| compound | symmetry | functional | formation energy [eV/atom] |
|---|---|---|---|
| ZrFeCo4 | F-43m | r²SCAN | -0.1 |
| La4NSeS2 | P2/m | r²SCAN | -2.1 |